Calculated properties

NbCl$_5$ + AlH$_3$ → NbHCl$_4$ + AlH$_2$Cl (gas-phase ligand exchange) / CCSD(T)//ωB97X-D3(BJ) (remark: not checked against measurements) / reaction enthalpy at 298 K -63.1 kJ/mol
the gas-phase ligand exchange IrCl3 + Al(CH3)3 → Ir(CH3)Cl2 + Al(CH3)2Cl / CCSD(T)//ωB97X-D3(BJ) (remark: not checked against measurements; a large T1 diagnostic; strong spin-orbit coupling is left out) / reaction enthalpy at 298 K -169.8 kJ/mol
gas-phase reaction AlH2(iBu) → AlH + isobutane / PBE0-D3(BJ) (remark: not checked against measurements) / reaction enthalpy at 298 K 110.4 kJ/mol / reaction entropy at 298 K and 1 bar 126 J/(mol K)
gas-phase reaction SiF(CH3)3 → SiF(CH3)2 + CH3 / ωB97M(2)//PBE0-D3(BJ) (remark: not checked against measurements) / reaction enthalpy at 298 K 404.2 kJ/mol
WCl$_6$ + Si$_2$H$_6$ → WHCl$_5$ + SiH$_3$SiH$_2$Cl (gas-phase ligand exchange) / CCSD(T)//ωB97X-D3(BJ) (remark: not checked against measurements) / reaction enthalpy at 298 K -6.8 kJ/mol
gas-phase reaction Ti(N(CH3)2)3Cp → Ti(CH3NCH2)(N(CH3)2)Cp + HN(CH3)2 / ωB97M-V//PBE0-D3(BJ) (remark: not checked against measurements) / reaction enthalpy at 298 K 145.6 kJ/mol
gas-phase reaction cyclo[C(CH3)CH2CH2CHCHCH] → cyclo[C(CH3)CHCH2CHCHCH] + H / ωB97M(2)//PBE0-D3(BJ) (remark: not checked against measurements) / reaction enthalpy at 298 K 321.7 kJ/mol
the gas-phase ligand exchange MoCl4 + Al(CH3)3 → Mo(CH3)Cl3 + Al(CH3)2Cl / CCSD(T)//ωB97X-D3(BJ) (remark: not checked against measurements) / reaction enthalpy at 298 K -65.5 kJ/mol